* CdSe [F-43m], under [100] uniaxial tensile stress: DFT (r2SCAN) stored elastic energy at 1% elongation 0.2 meV per atom, stored elastic energy at 2.5% elongation 1.4 meV per atom, stored elastic energy at 5% elongation 6.0 meV per atom, stored elastic energy at 7.5% elongation 14.0 meV per atom, stored elastic energy at 10% elongation 25.7 meV per atom, stored elastic energy at 12.5% elongation 41.5 meV per atom
* ZrN [Fm-3m], under (111)[1-10] shear, all other stress components relaxed: DFT (r2SCAN) E_strain at shear strain γ = 21% 258.2 meV per atom, E_strain at shear strain γ = 24.5% 331.5 meV per atom, E_strain at shear strain γ = 28% 404.2 meV per atom, E_strain at shear strain γ = 31.5% 471.5 meV per atom